PET-MAD-S 1.6 (machine-learned potential) run on BaAgBiSe3 (P21/m) finished: G_H = 19.46 GPa, E_VRH = 49.87 GPa, Poisson's ratio (Voigt–Reuss–Hill average) = 0.282, isotropic aggregate V_P = 3.131 km/s, S-wave velocity of the polycrystalline material = 1.726 km/s, elastic-constant Debye temperature T_D = 185.8 K